Calculated properties

[WC] SrO4Cl2, neutral Va_{Sr} in a sheet, cell size N_atoms = 28: E_vac − EF = 4.48 eV
[PET-OMat-S (machine-learned potential)] Sc2Ti2Cu8In3Ga in I4/mmm: vt (polycrystal) = 1.658 km/s, ΘD (elastic) = 220.6 K
[HSE06] pyrite-type PdN2 in Pa-3, Ca substituting for Pd, 1 in 8 (remark: doubtful: it includes the strain energy of another functional's geometry): ΔE_sub = -2.76 eV
[optB86b-vdW] Fr2NbBr6 in No. 225: electronic DOS in a window of about ±0.2 eV centered on the Fermi energy = 1.274 states/eV per atom
[LDA] Rb2O, (10-10) film, about 14 Å thick: theoretical minimum direct band gap = 0.180 eV
[PBEsol] Ga4Al4P7As in No. 160, neutral Va_{Ga} (site 1 of 4), supercell size: 48 atoms, reference: pure elements: formation energy = 4.30 eV
[HSE06] Y4Ru3Rh in P4/mmm, neutral Rh-on-Ru antisite (site 1 of 3), 32-atom cell, from the pure elements (remark: doubtful: it includes the strain energy of another functional's geometry): formation energy = -1.37 eV
[r2SCAN] Y3Ag2Al in No. 12: K0 = 70 GPa